Calculated properties

| Crystal | Symmetry | Case | Method | Remark | Result |
|---|---|---|---|---|---|
| adsorbate-free Ru(0001) against model SiOCH (methylated a-SiO$_2$, 2.8 Si-bound CH$_3$ and 1.4 OH per square nanometre) | - | initial uptake of RuO4 after the inhibitor 2,2,6,6-tetramethyl-3,5-heptanedione (enol) (100 Pa; a layer with a one-molecule gap in each cell wherever it stays), precursor partial pressure 10 Pa | transition-state theory on optB88-vdW//r2SCAN+rVV10 (no better than guessing on published processes) | r2SCAN+rVV10 missed its lab check on sticking probabilities; first steps on ideal surfaces, not a film's selectivity; one patch of a glass that a learned potential made; the slab may have a lower form; this approach missed its lab check on selectivity; uptake on Ru(0001) is rough; uptake on SiOCH may be too low | orders of magnitude by which uptake on Ru(0001) is faster than on SiOCH at 150 °C 12.0; orders of magnitude by which uptake on Ru(0001) is faster than on SiOCH at 250 °C 10.5; orders of magnitude by which uptake on Ru(0001) is faster than on SiOCH at 350 °C 9.5 |
| a free-standing (101) film of 6 cation layers cut from tetragonal (P42/nmc) HfO2 | - | indexed on a 3.6 × 3.6 × 5.2 Å cell, 1×2 cell, bare, doped with 2 Al for Hf and 1 O vacancy per 89 Å² cell, dopants in the middle layers | r2SCAN+rVV10 | not checked against measurements; the doped film is only metastable | effective coordination number averaged over Al sites 4.1; average bond length d$_{avg}$ at the Al site 1.833 Å; mean Al Bader charge 2.51 e; shortest interatomic distance d(Al–Al) 3.85 Å; shortest Al–V_O distance 2.28 Å; average change in bond vectors far from the dopants 0.08 Å |
| bare α-Al$_2$O$_3$(0001) slab | - | ordered monolayer of the amine C18H39N (R-NH2 → RNH2*, R = octadecyl), molecular coverage 3.41 nm⁻², 2 per periodic cell | BEEF-vdW on rev-vdW-DF2 geometries | this kind of calculation missed its lab check; such changes were mostly too negative | work function change upon coating (vacuum level shift, no band bending) -2.08 eV |
| solid Mo(iPr-amd)(C5Me5)(CO)2 | - | molecular crystal, space group Pnma, 4 formula units per primitive cell | rev-vdW-DF2 | this method missed its lab check on differences between like compounds; this functional's sublimation energies depend on the pseudopotentials | sublimation energy excluding zero-point and thermal contributions 129.4 kJ/mol; enthalpy of sublimation at 298 K, estimated as the static sublimation energy minus 2RT 124.5 kJ/mol; ΔE (crystal → unrelaxed gas-phase molecules) 132.6 kJ/mol; ΔE$_{relax}$ (isolated molecule, crystal geometry → optimized geometry) -3.2 kJ/mol |
| the aqueous cleavage of the Si-C bond of SiF3-CH2SiH3 (a cluster model of SiC or SiCO) by water | - | 3 further explicit waters, in pure water, associative path | ωB97M-V/C-PCM//B3LYP-D4 | this method missed its lab check; the change with temperature is unreliable | log10(k$_{Eyring}$/s⁻¹) per bond at 80 °C in pure water -11.9; log10(k$_{Eyring}$/s⁻¹) per bond at 160 °C in pure water -8.9 |
| AlN(10$\bar{1}$0) with one NH$_2$ on each surface Al atom and one H on each surface N atom | - | surface N atom (bonded to H and Al, and to Si of the adsorbate; accepting an H bond from N, donating an H bond to N; 0.1 Å above the adsorbate-free surface's top heavy atom) beside the adsorbed product of the step N-H* + SiMe3(NMe2) → N-SiMe3* + HNMe2, areal coverage of 1.08 per square nanometer | r2SCAN on r2SCAN+rVV10 geometries | the product may have lower forms | ground-state Bader charge of N -1.96 e; final-state partial charge on N from Bader analysis, including the charge of the core hole -1.55 e |
| O-precovered Ru(0001) (0.25 ML, hcp sites, 2×2) | - | surface Ru atom (bonded to H and 9 Ru; 1.2 Å below the adsorbate-free surface's top heavy atom; one of 2 alike) beside reacted SiH3Cl (split into ClHSi (on O and Ru) and 2 × H (on Ru)), areal coverage of 0.99 per square nanometer | r2SCAN on r2SCAN+rVV10 geometries | other products may be lower | ground-state Bader charge of Ru 0.05 e; final-state partial charge on Ru from Bader analysis, including the charge of the core hole -0.24 e; difference between the highest and lowest initial-state Ru 3d5/2 shifts of like atoms 0.18 eV |
| gas-phase reaction AsH2(SH) → AsH2 + SH | - | - | a collision-limit estimate on ωB97M(2)//PBE0-D3(BJ) | not checked against measurements | log10 of an upper bound on the high-pressure rate constant in s⁻¹ at 200 °C -11.0; log10 of an upper bound on the high-pressure rate constant in s⁻¹ at 300 °C -6.1; log10 of an upper bound on the high-pressure rate constant in s⁻¹ at 400 °C -2.7 |
| rock-salt MgO | - | Pt dopant on a Mg site, in the q = +2 charge state | DFT (PBEsol) | - | shortest Pt–O distance around Pt (×6) 2.04 Å; longitudinal force constant Φ$_L$(Pt–O) for the 6 O atoms nearest to Pt 12.3 eV/Å² |
| otherwise adsorbate-free Si(001)-(2×1) slab containing rebonded SB steps | - | reaction Br* + H* → HBr(g) (recombinative desorption) at two neighbouring rebonded atoms at a step's foot (Si-Br and Si-H), 4.73 nm² slab cell | rev-vdW-DF2//r2SCAN+rVV10 | not checked against measurements; a structure isn't fully relaxed; other bonds change too; the steps were kept buckled, though a level form with spins is lower in some methods | ΔE$_{rxn}$ (separated products) 2.90 eV |
| CF$_2$O* → CFO* + F* on Cu(111) | - | - | optB88-vdW//rev-vdW-DF2 | the same calculation in rev-vdW-DF2 missed its lab check | forward activation barrier from the adsorbed reactant 0.46 eV; transition-state energy referenced to the vapor-phase reactant 0.23 eV |
| inverse perovskite InLa$_3$N | - | structure optimized with r2SCAN | LAK | without dispersion, so weakly bound layers or chains may lie too far apart | Fermi velocity averaged over the Fermi surface 4.85 ×10⁵ m/s |
| ZnCdPt$_2$ | No. 123 | - | r2SCAN + Boltzmann transport | this method missed its lab check | ρ$_{ph}$ along the a axis at 295 K 3.85 μΩ cm; c-axis phonon-limited resistivity at 295 K 2.70 μΩ cm; ρ$_{ph}$,avg at 295 K (average over directions) 3.37 μΩ cm |
| reaction Si(SiH$_3$)Cl$_2$⁺(g) → Si(SiH$_3$)Cl(g) + Cl⁺(g) | - | - | ωB97M-V//ωB97X-D3(BJ) | not checked against measurements | dissociation energy D_0 9.31 eV |
| Pca2_1 Hf$_{0.5}$Zr$_{0.5}$O$_2$ (111) slab in vacuum (5 cation layers) | - | polar c axis, alternating Hf/Zr planes, 4 × (O → 2 F) per 45 Å² surface cell on each side | r2SCAN+rVV10 | not checked against measurements | bulk energy of the parent phase with respect to monoclinic P21/c bulk 38.7 meV per cation; vacuum level on the side the polarization points toward minus that on the opposite side -0.69 eV; IE shift vs. bare film (from bulk E$_v$, avg. of both faces) 1.69 eV |
| interstitial In in a-C:H (36 at.% H) | - | +1 charge state, average over supercells | r2SCAN+rVV10 on r2SCAN geometries | not checked against measurements; the glass is a bond-switching model | E$_m$ for migration 10 Å away from the lowest-energy site 1.75 eV |
| gas-phase ion-pair formation e⁻ + GeMeCl → GeCl⁺ + CH3⁻ + e⁻ | - | - | r2SCAN-D4//ωB97X-D3(BJ) | not checked against measurements | thermochemical threshold E$_{th}$(0 K) 10.13 eV |
| a-SiO$_2$ (4.1 OH/nm²) | - | reaction [C4H9O3P]H* + RuCp2 → [C4H9O3P]Ru(C5H5)* + CpH (RuCp2 = bis(cyclopentadienyl)ruthenium) at a full inhibitor layer of butylphosphonic acid (bound by BuPO3H2 + OH* → PC4H10O3* + H2O; 3.4 per nm²), supercell area 1.45 nm², p$_{gas}$ = 10 Pa | transition-state theory on ωB97M-V//r2SCAN+rVV10 | not checked against measurements; one patch of a glass that a learned potential made; the slab has a lower form; with estimated vibrations | Arrhenius activation energy E$_a$ with the adsorbed state as initial state, T = 250 °C 2.67 eV; decadic logarithm of the rate coefficient in s⁻¹ for reaction out of the adsorbed state at 250 °C -14.2; common logarithm of the rate coefficient for the reverse process (per second) at 250 °C 0.7; Arrhenius activation energy of the gaseous product's desorption step, 250 °C 1.04 eV; 250 °C desorption rate constant of the gaseous product, as log10(k/s⁻¹) 7.6; decadic logarithm of the reaction probability per incident molecule at 250 °C -22.7 |
| Al(NMe2)3 adsorbed on β-Si3N4(0001) with 6.0 NH2 and 6.0 NH per nm² | - | molecular adsorption, coverage 0.67 nm⁻² | r2SCAN+rVV10 | - | surface deformation energy 0.43 eV; energy cost of distorting the adsorbate from its free geometry to its adsorbed geometry 1.20 eV; ΔE$_{int}$ of the deformed adsorbate and slab -3.02 eV; nonlocal correlation contribution to the adsorption energy (dispersion) -0.58 eV |
| non-crystalline In–Ga–Zn oxide with [In]:[Ga]:[Zn] = 1:3:2 | - | Zn atom (bonded to 5 O at 1.92 to 2.24 Å), pristine structure from quench run 3 | r2SCAN with semicore states | such values missed their lab check; a learned potential made the glass | C_Q(⁶⁷Zn) 9.1 MHz |
| SiH$_2$I$_2$ on clean NiSi(010) (Pnma setting, b the shortest axis) | - | molecular adsorption, coverage 0.89 nm⁻² | r2SCAN+rVV10 | partly dissociated, with a bond stretched by over 18%; the thin slab distorts; the surface is metastable, as it has a lower form; at best metastable, as a reacted form is lower in r2SCAN+rVV10 | surface deformation energy 0.13 eV; energy cost of distorting the adsorbate from its free geometry to its adsorbed geometry 3.04 eV; ΔE$_{int}$ of the deformed adsorbate and slab -5.59 eV; nonlocal correlation contribution to the adsorption energy (dispersion) -0.57 eV; change in vibrational zero-point energy (ZPE) due to adsorption -0.01 eV; highest harmonic wavenumber of the adsorbate 2211 1/cm |
| polar dissociation of an isolated WF$_5$(NCO) molecule to WF$_5$⁺ and NCO⁻ by electron impact | - | - | ωB97M-V//ωB97X-D3(BJ) | not checked against measurements | thermochemical threshold E$_{th}$(0 K) 9.25 eV |
| isolated system of one neutral neon atom and one neutral zinc atom | - | most stable electronic state found, E = 0 for the dissociated atoms | scalar-relativistic LDA | not checked against measurements | interatomic potential at 1 Å 46.33 eV; interatomic potential at 1.1 Å 28.07 eV; interatomic potential at 1.2 Å 17.22 eV; interatomic potential at 1.3 Å 10.76 eV; interatomic potential at 1.4 Å 6.880 eV; interatomic potential at 1.5 Å 4.500 eV |
| isolated system of one neutral scandium atom and one neutral krypton atom | - | most stable electronic state found, E = 0 for the dissociated atoms | scalar-relativistic PBE0 | not checked against measurements | interatomic potential at 1.2 Å 63.85 eV; interatomic potential at 1.3 Å 44.21 eV; interatomic potential at 1.4 Å 30.91 eV; interatomic potential at 1.5 Å 21.69 eV; interatomic potential at 1.6 Å 15.22 eV; interatomic potential at 1.8 Å 7.461 eV |
| single Ru atom on free-standing monolayer 1H-WS$_2$ with a single W vacancy | - | - | HSE06+rVV10 on r2SCAN+rVV10 geometries | not checked against measurements; leaving the opening costs more | trans-sheet penetration energy barrier measured from the deepest adsorption or binding site 5.65 eV |
| non-crystalline In–Ga–Zn oxide with [In]:[Ga]:[Zn] = 10:1:1 | - | Zn atom (bonded to 5 O at 1.94 to 2.30 Å), pristine structure from quench run 3 | HSE06 on r2SCAN geometries | such values missed their lab check; a learned potential made the glass | C_Q(⁶⁷Zn) 17.9 MHz |
| MoCpN(CO) adsorbed on Mo(110) | - | - | RPBE//rev-vdW-DF2 | the same calculation in rev-vdW-DF2 missed its lab check | ΔE$_{form}$, energy zero set by solid Mo and CH$_4$, H$_2$O, NH$_3$ and H$_2$ gases 5.74 eV |
| dissociative electron attachment to gas-phase HfF$_4$(AsH$_3$) yielding F⁻ and HfF$_3$(AsH$_3$) | - | - | PBE0-D3(BJ)//ωB97X-D3(BJ) | not checked against measurements | thermochemical threshold E$_{th}$(0 K) 3.57 eV |
| P42/nmc tetragonal ZrO$_2$, Sm on 12.5% of cation sites, compensating O vacancies on 3.12% of O sites | - | no applied stress, one SQS realization with cell contents Zr$_{28}$Sm$_4$O$_{62}$ | r2SCAN+rVV10 | - | volume per cation site 34.31 Å^3 |
| gaseous AgCl | - | name: silver monochloride | ωB97M-V//ωB97X-D3(BJ) | - | ionization energy without geometry relaxation 9.95 eV |
| R-type WSe$_2$ homobilayer with AbA BcB stacking | - | biaxial strain of -2%, stacking sequence read from the bottom up, capital letters denote anions | HSE06 on r2SCAN+rVV10 geometries | not checked against measurements | energy difference between the two topmost valence bands at K 44 meV; difference in mean electrostatic potential at the atomic sites (upper layer minus lower) -36.4 mV |
| oxygen vacancy with 2 incorporated fluorine atoms near the interface of amorphous HfO$_2$ on amorphous InGa$_3$Zn$_2$O$_8$ | - | z = 6.3 Å into amorphous InGa$_3$Zn$_2$O$_8$, with z = 0 at interface 1 | HISS | one site in one model; shallow levels aren't counted | equilibrium charge state over the entire bandgap of amorphous InGa$_3$Zn$_2$O$_8$ 0.00 e |